Task: estimate the r²SCAN result for monoclinic In3Ag2Ir (P2/m).
Answer: average distance from the In site to the atoms in its nearest-neighbour shell 3.007 Å

Task: estimate the r²SCAN result for In4GeO8 (C2/m).
Answer: average distance from the In site to the atoms in its nearest-neighbour shell 2.125 Å